1. CsLiHgSe2 (I-4m2), Zn substituting for Li, 1 in 5: DFT-r2SCAN substitution energy 2.15 eV
2. t-LaNbO₄, As dopant on a Nb site (AsNb), 1 of 10 replaced: DFT-PBEsol substitution energy 4.64 eV
3. ZrPtS₂Se₂ (P3̄m1, no. 164), Bi dopant on a Se site (BiSe), 1 of 8 replaced: DFT (LDA) (remark: doubtful: it includes the strain energy of another functional's geometry) substitution energy 0.94 eV
4. Ca₂PtPdSn₄ (Amm2, no. 38), Ag dopant on a Pd site (AgPd), 1 of 4 replaced: vdW-DF3-opt1 (remark: doubtful: it includes the strain energy of another functional's geometry) substitution energy 1.26 eV
5. W₃GeSi₅ (Fmm2, no. 42), As dopant on a Si site (AsSi) (next to 1 Ge, 4 Si and 5 W), 1 of 15 replaced: DFT-PBEsol substitution energy 1.19 eV
6. W3Si5C8 (Cm), Ga substituting for Si (site 5 of 5), 1 in 10: MACE-MPA-0 (machine-learned potential) (remark: doubtful: it relaxed to a cell whose proportions differ from the given one's by over 8%) substitution energy 1.25 eV
7. NbCo₂ (Fd3̄m, no. 227), Fe dopant on a Nb site (FeNb), 1 of 8 replaced: PET-OMat-S (machine-learned potential) substitution energy 0.66 eV
8. NbMnPd₂ (P4/mmm, no. 123), Mo dopant on a Nb site (MoNb), 1 of 8 replaced: OFR2 (remark: doubtful: it includes the strain energy of another functional's geometry) substitution energy 1.06 eV
9. Sc₇BCl₁₂ (R3̄, no. 148), Ti dopant on a Sc site (TiSc) (next to 6 Cl), 1 of 14 replaced: DFT-PBEsol substitution energy 1.45 eV
10. Cd₄Hg₃S₅Se₂ (Cm, no. 8), P dopant on a S site (PS) (site 4 of 5), 1 of 15 replaced: DFT-HSE06 (remark: doubtful: it includes the strain energy of another functional's geometry) substitution energy 1.95 eV
11. VNi2Zn (P4/mmm), Cd substituting for Zn, 1 in 8: AM05 (remark: doubtful: it includes the strain energy of another functional's geometry) substitution energy 1.08 eV
12. Nb2W2S5Se3 (P1), As substituting for Se (site 3 of 3), 1 in 6: PET-OMAD-S (machine-learned potential) (remark: doubtful: it includes the strain energy of another functional's geometry) substitution energy 1.14 eV
13. Au₃Ag₂Bi₃ (P6₃/mcm, no. 193), Zn dopant on an Ag site (ZnAg), 1 of 8 replaced: r2SCAN+SOC (remark: doubtful: it includes the strain energy of another functional's geometry) substitution energy 0.06 eV
14. CaB2GeO6 (R-3), Pb substituting for Ge, 1 in 4: DFT-PBEsol substitution energy 3.07 eV
15. hexagonal perovskite BaNiO₃, Be dopant on an O site (BeO), 1 of 18 replaced: r2SCAN+rVV10 substitution energy 1.07 eV
16. Cs₂PdSb₂ (C2/c, no. 15), Cu dopant on a Pd site (CuPd), 1 of 6 replaced: DFT-PBEsol substitution energy 1.05 eV